With ωB97X-D3(BJ), we obtain for the product complex of the gas-phase protolysis ScCp2Cl + HI → ScCp2I + HCl (singlet) a d(Sc–Cl) for the bond broken by the reaction of 2.80 Å, a Sc-Cl Mayer bond order (bond broken by the reaction) of 0.40, a d(H–I) for the bond broken by the reaction of 2.34 Å, a H-I Mayer bond order (bond broken by the reaction) of 0.17, a d(Sc–I) for the bond formed by the reaction of 2.82 Å and a Mayer bond order (MBO) of the Sc–I bond created during the reaction of 0.79. Calculations on Sn silicate Sn-O scission by HF with H<sub>3</sub>O⁺ (aqueous, cluster model SnF<sub>3</sub>-OSi(OH)<sub>3</sub>) (3 further explicit waters, etchant at 1 mol/L, its parts already together, an alternative to the lowest path found, a path on which the metal first binds the new group) with ωB97M-V/C-PCM//B3LYP-D4 (remark: this method missed its lab check; the metal has fewer neighbors than in many solids, so may react far more easily than its film; the metal may hold too few waters; ωB97M-V's barriers on metals are below measured ones; forms with a further bridge, which can be much lower, were left out) yield an overall free-energy barrier ΔG‡ (25 °C, largest climb from the reactants or any earlier minimum) of 40.0 kJ/mol. Calculations on HCO* dissociation to CH* + O* on the Ti<sub>5</sub>Si<sub>3</sub>(0001) surface exposing both Si and Ti with harmonic transition-state theory on r2SCAN+rVV10//rev-vdW-DF2 (remark: the same calculation in rev-vdW-DF2 missed its lab check on barriers; run without spin, with rev-vdW-DF2's change with spin added; the program warned about an electronic state) yield a lg(k<sub>fwd</sub>/s⁻¹) at 200 °C of 8.9, a lg(k<sub>fwd</sub>/s⁻¹) at 300 °C of 9.7 and a lg(k<sub>fwd</sub>/s⁻¹) at 400 °C of 10.2. With r2SCAN-D4/SMD//B3LYP-D4, we obtain for the aqueous cleavage of the Si-N bond of Si(NH2)3-N(CH3)SiH3 (a cluster model of SiCN) by HF with H3O⁺ (3 further explicit waters, etchant at 1 mol/L, its parts already together, an alternative to the lowest path found, associative path) (remark: this method missed its lab check; rough, as a constrained structure stands in for a saddle; ωB97M-V's Si-N barriers are far below those from measured etch rates) an overall free-energy barrier ΔG‡ (25 °C, largest climb from the reactants or any earlier minimum) of 50.5 kJ/mol. With transition-state theory on rev-vdW-DF2 on r2SCAN+rVV10 geometries, we obtain for one S atom on free-standing monolayer h-BN with a six-atom pore (one ring) whose 6 edge atoms are each terminated by one H (remark: not checked against measurements; bonds of the sheet break open; the atom probably desorbs more easily than it passes; rough, by a factor of ten or more; no tunnelling) a log10 of the jump frequency in s⁻¹ from the landing site over the through-membrane barrier at 25 °C of -20.2 and a log10 of the jump frequency in s⁻¹ from the landing site over the through-membrane barrier at 400 °C of -2.1. Calculations on a Mg<sub>In</sub>-Zn<sub>In</sub> pair in bixbyite In<sub>2</sub>O<sub>3</sub> (Ia-3, #206) (charge -1, spin 1/2, on the In site with 6 O at a mean 2.18 Å and the In site with 6 O at a mean 2.19 Å, about C1 symmetry, nucleus: O with 2 In at 2.17 to 2.26 Å and 1 Mg at 2.18 Å, with the most spin) with r2SCAN on HSE06 geometries (remark: this charge is never the stable one; in a test radical the isotropic part was over 25% off the all-electron value) yield a ¹⁷O isotropic hyperfine coupling constant of -93.2 MHz and a ¹⁷O anisotropic HFCC A<sub>aniso</sub> (A∥ = A<sub>iso</sub> + 2A_aniso) of -115 MHz. Calculations on the fragmentation of surface-bound AlH(CH<sub>3</sub>)<sub>2</sub> into surface-bound AlH(CH<sub>3</sub>) and CH<sub>3</sub> on aluminum-terminated RuAl(100) with 14.9 predeposited aluminum atoms per square nanometer (1.07 nm² cell) with r2SCAN+rVV10//rev-vdW-DF2 (remark: the same calculation in rev-vdW-DF2 missed its lab check on clean surfaces' barriers; the barrier may be too high, as the path starts above the reactants' lowest state; the layer is metastable; further bonds break past the saddle) yield an E<sub>TS</sub> − E<sub>IS</sub>, with the adsorbed reactant as initial state of 0.39 eV, an activation energy of the reverse reaction from the separately adsorbed products of 0.66 eV, a transition-state level on the energy profile, with the gas-phase reactant as zero of -1.33 eV and a transition-state energy relative to that on the clean surface, both referenced to the gas phase of 0.10 eV. With r2SCAN ΔSCF on r2SCAN+rVV10 geometries, we obtain for a Cl atom (in Cl4W; bonded to W; accepting 2 H bonds from O; one of 4 alike) of the adsorbed product of the step O-H* + WCl5 → O-WCl4* + HCl on hydroxylated α-Al2O3(0001), with 15.3 bridging OH per nm² (coverage 0.73 per nm²) (remark: its lab check passed, but had no case like this; the product may have lower forms) an E<sub>B</sub>(Cl 2p3/2) (adsorbate-free surface E<sub>vac</sub> = 0, calibrated to one experimental line) of 203.31 eV. Calculations on Sc in place of one Ir atom 2.2 Å below the stepped Ir(211) surface with BEEF-vdW on rescaled rev-vdW-DF2 geometries (remark: the same calculation in rev-vdW-DF2 missed its lab check on pure metals) yield a substitutional energy of Sc at the Ir site (μ_Sc and μ_Ir from the pure solids) of -2.53 eV and a segregation energy ΔE<sub>seg</sub> referenced to a like site 4.6 Å beneath the surface (negative values favour this site) of -0.59 eV. With detailed balance with unit sticking on rev-vdW-DF2, we obtain for SiBr<sub>3</sub>CH<sub>3</sub>* on Si-terminated HfSi(210) (cell axes b < c < a) (remark: this method missed its lab check on binding energies) a base-10 logarithm of the desorption rate constant in s⁻¹ at 200 °C of 8.0, a base-10 logarithm of the desorption rate constant in s⁻¹ at 300 °C of 9.4 and a base-10 logarithm of the desorption rate constant in s⁻¹ at 400 °C of 10.4. With harmonic transition-state theory on r2SCAN+rVV10//rev-vdW-DF2, we obtain for the reaction OH* → H* + O* on Rh(211) precovered with 7.5 C per nm² (1.07 nm² cell) (remark: the same calculation in rev-vdW-DF2 missed its lab check on clean surfaces' barriers; the surface itself rearranges; the search may have missed a lower arrangement of the layer; may include a further rebuilding of the surface; the slab's lower magnetic state isn't used) a lg(k<sub>fwd</sub>/s⁻¹) at 200 °C of -0.1, a lg(k<sub>fwd</sub>/s⁻¹) at 300 °C of 2.1, a lg(k<sub>fwd</sub>/s⁻¹) at 400 °C of 3.7 and a log10(k<sub>rev</sub>/s⁻¹) at 300 °C, per site at unit coverages of 1.8. With LAK on r2SCAN geometries, we obtain for a Zn atom (bonded to 4 O at 1.97 to 2.04 Å) in non-crystalline In-Zn oxide of metal composition In:Zn = 1:5 (defect-free, quenched sample 3) (remark: such values missed their lab check; a learned potential made the glass) a ⁶⁷Zn NQCC (C_Q) of 20.7 MHz.